DFT results

rev-vdW-DF2 gives RuH₂(PF₃)₄ adsorbed on an aluminum-terminated RuAl(100) slab precovered with 13.6 hydrogen atoms per nm² (1.61 nm² cell) (remark: an adsorbed state may be short-lived; it may split as it lands) a net atoms-in-molecules (AIM) charge of the adsorbate of -0.26 e, an adsorption-induced work function change of -0.75 eV and a highest adsorbate normal-mode frequency (harmonic approximation) of 1929 1/cm.
rev-vdW-DF2 predicts that adsorbed CH₃C(O)₂CHCO on Ir(100) has a net atoms-in-molecules (AIM) charge of the adsorbate of -1.40 e, a ΔΦ (after minus before adsorption) at one adsorbate per 1.19 nm² of -0.56 eV and a highest adsorbate normal-mode frequency (harmonic approximation) of 3045 1/cm.
rev-vdW-DF2 gives H2 adsorbed on Si-terminated TaSi2(10-12) precovered with 15.7 H per nm² (1.53 nm² cell) (remark: the surface itself rearranges; the layer rearranges into a lower form than its reference; the search may have missed a lower arrangement of the layer) a net atoms-in-molecules (AIM) charge of the adsorbate of -0.01 e, an adsorption-induced work function change of 0.00 eV and a highest adsorbate normal-mode frequency (harmonic approximation) of 4275 1/cm.
rev-vdW-DF2 gives RhCl(CO)2 adsorbed on Al/Rh-terminated RhAl(110) precovered with 5.9 Cl per nm² (1.01 nm² cell) (remark: an adsorbed state may be short-lived) a net atoms-in-molecules (AIM) charge of the adsorbate of -1.21 e, an adsorption-induced work function change of 0.38 eV and a highest adsorbate normal-mode frequency (harmonic approximation) of 2027 1/cm.
r2SCAN+rVV10 predicts that MeOH adsorbed on diamond(111), with one H on each top C atom (coverage 1.14 per nm², intact) has a net QTAIM charge of the adsorbate of -0.01 e and an E_vac(after adsorption) − E_vac(before adsorption) of -0.16 eV.
rev-vdW-DF2 predicts that CF adsorbed on Ru(0001) precovered with 9.8 O per nm² (1.02 nm² cell) has a net atoms-in-molecules (AIM) charge of the adsorbate of -0.34 e, an adsorption-induced work function change of -0.06 eV and a highest adsorbate normal-mode frequency (harmonic approximation) of 1232 1/cm.
rev-vdW-DF2 gives NbBr₅ adsorbed on the CH₃-precovered Si-terminated NbSi₂(10-12) surface (6.5 CH₃/nm²) (1.53 nm² cell) (remark: the surface itself rearranges; includes a transfer of charge that depends on the cell, and is probably overstated; it may split as it lands; may include a further rebuilding of the surface) a net atoms-in-molecules (AIM) charge of the adsorbate of -0.50 e, an adsorption-induced work function change of 1.16 eV and a highest adsorbate normal-mode frequency (harmonic approximation) of 305 1/cm.
rev-vdW-DF2 gives SiH₃Cl on Si-terminated PtSi(011) (cell axes b < a < c) pre-covered with 15.8 Si/nm² (1.58 nm² cell) (remark: the search may have missed a lower arrangement of the layer) a net atoms-in-molecules (AIM) charge of the adsorbate of -0.04 e, an adsorption-induced work function change of -0.10 eV and a highest adsorbate normal-mode frequency (harmonic approximation) of 2191 1/cm.
rev-vdW-DF2 predicts that atomic H adsorbed on Al/Ni-terminated NiAl(110) precovered with 3.2 PF₃ per nm² (0.94 nm² cell) has a net atoms-in-molecules (AIM) charge of the adsorbate of -0.40 e, an adsorption-induced work function change of -0.02 eV and a highest adsorbate normal-mode frequency (harmonic approximation) of 1104 1/cm.
rev-vdW-DF2 predicts that Hf(HBr)NBr₂ adsorbed on the Hf/N-terminated HfN(100) surface has a net atoms-in-molecules (AIM) charge of the adsorbate of -0.93 e, a ΔΦ (after minus before adsorption) at one adsorbate per 1.03 nm² of 0.53 eV and a highest adsorbate normal-mode frequency (harmonic approximation) of 1605 1/cm.
rev-vdW-DF2 gives RuCl2 adsorbed on Ru/Si-terminated CsCl-type RuSi(110) precovered with 14.4 Si per nm² (0.97 nm² cell) (remark: the surface itself rearranges; an adsorbed state may be short-lived) a net atoms-in-molecules (AIM) charge of the adsorbate of -1.77 e, an adsorption-induced work function change of 1.16 eV and a highest adsorbate normal-mode frequency (harmonic approximation) of 349 1/cm.
rev-vdW-DF2 gives BH2 adsorbed on Mo(321) precovered with 6.3 I per nm² (1.11 nm² cell) a net atoms-in-molecules (AIM) charge of the adsorbate of -0.74 e, an adsorption-induced work function change of -0.10 eV and a highest adsorbate normal-mode frequency (harmonic approximation) of 1904 1/cm.
r2SCAN+rVV10 gives trisilylamine adsorbed on hydroxylated hexagonal La2O3(0001), with 10.0 OH per nm² (coverage 0.83 per nm², intact) (remark: one of several forms of this termination; the surface is metastable, as it has a lower form; a bond of the surface opens) a net QTAIM charge of the adsorbate of 0.03 e and an E_vac(after adsorption) − E_vac(before adsorption) of 1.17 eV.
r2SCAN+rVV10 predicts that fluorinated α-Al₂O₃(1-102) (8.2 nm⁻² terminal F, 8.2 nm⁻² bridging F) with adsorbed CO (coverage 0.82 per nm², intact) (remark: the surface is metastable, as it has a lower form) has a net QTAIM charge of the adsorbate of 0.02 e and an E_vac(after adsorption) − E_vac(before adsorption) of -0.11 eV.
r2SCAN+rVV10 predicts that NF₃ on fluorinated β-phase Ga₂O₃(010) with terminal and bridging F densities of 2.9 and 8.7 nm⁻² (coverage 0.73 per nm², intact) (remark: the surface is metastable, as it has a lower form) has a net QTAIM charge of the adsorbate of 0.07 e and an E_vac(after adsorption) − E_vac(before adsorption) of -0.35 eV.
r2SCAN+rVV10 gives hexafluorobutadiene adsorbed on Si(111), with one Cl on each top Si atom (coverage 0.87 per nm², intact) a net QTAIM charge of the adsorbate of -0.01 e and an E_vac(after adsorption) − E_vac(before adsorption) of -0.02 eV.
rev-vdW-DF2 gives HCOOH(ads) on Rh(111) at a preadsorbed hfac coverage of 1.3 nm⁻² (1.57 nm² cell, hfac: hexafluoroacetylacetonate) a net atoms-in-molecules (AIM) charge of the adsorbate of 0.05 e, an adsorption-induced work function change of -0.33 eV and a highest adsorbate normal-mode frequency (harmonic approximation) of 3024 1/cm.
rev-vdW-DF2 predicts that CH₂CHCH on SiCl-precovered (5.7 nm⁻²) Ni-terminated δ-Ni₂Si(100), b<a<c (1.05 nm² cell) (remark: the layer rearranges into a higher form than its reference, and a lower one may exist) has a net atoms-in-molecules (AIM) charge of the adsorbate of -0.85 e, an adsorption-induced work function change of -0.10 eV and a highest adsorbate normal-mode frequency (harmonic approximation) of 3040 1/cm.
r2SCAN+rVV10 predicts that Ru(EtCp)2 adsorbed on bare Si0.5Ge0.5(100), with buckled dimers (p(2×2)) (coverage 0.82 per nm², intact) (remark: partly dissociated, with a bond stretched by over 18%; one random arrangement of the alloy) has a net QTAIM charge of the adsorbate of -0.55 e and an E_vac(after adsorption) − E_vac(before adsorption) of -1.12 eV.
rev-vdW-DF2 gives CH(ads) on (Al,Sc)-terminated Al₃Sc(111) with N preadsorbed at 12.1 nm⁻² (1.16 nm² cell) (remark: the surface itself rearranges; the layer rearranges into a higher form than its reference, and a lower one may exist; the layer has a lower arrangement that the search missed; may include a further rebuilding of the surface) a net atoms-in-molecules (AIM) charge of the adsorbate of -2.10 e, an adsorption-induced work function change of -0.15 eV and a highest adsorbate normal-mode frequency (harmonic approximation) of 2947 1/cm.
r2SCAN+rVV10 gives CO on amorphous Ta₂O₅ with 4.7 OH/nm² (coverage 0.79 per nm², intact) (remark: one small patch, and a learned potential made the glass; the surface is metastable, as it has a lower form) a net QTAIM charge of the adsorbate of 0.02 e and an E_vac(after adsorption) − E_vac(before adsorption) of -0.09 eV.
rev-vdW-DF2 predicts that Al(iPr-amd)I adsorbed on Al-terminated Ni2Al3(10-11) (iPr-amd: N,N'-diisopropylacetamidinate) (remark: some starts fell apart, so it may be short-lived) has a net atoms-in-molecules (AIM) charge of the adsorbate of -1.92 e, a ΔΦ (after minus before adsorption) at one adsorbate per 1.93 nm² of -0.06 eV and a highest adsorbate normal-mode frequency (harmonic approximation) of 3054 1/cm.
r2SCAN+rVV10 gives InMe3 adsorbed on bare amorphous HfO2 (coverage 0.84 per nm², intact) (remark: one small patch, and a learned potential made the glass; at best metastable, as a reacted form is lower in r2SCAN+rVV10) a net QTAIM charge of the adsorbate of 0.08 e and an E_vac(after adsorption) − E_vac(before adsorption) of -0.39 eV.
rev-vdW-DF2 gives Co(EtCp)2 adsorbed on Si-terminated CoSi2(111) precovered with 4.7 I per nm² (1.49 nm² cell) (remark: includes a transfer of charge that depends on the cell, and is probably overstated) a net atoms-in-molecules (AIM) charge of the adsorbate of 0.62 e, an adsorption-induced work function change of -1.18 eV and a highest adsorbate normal-mode frequency (harmonic approximation) of 3149 1/cm.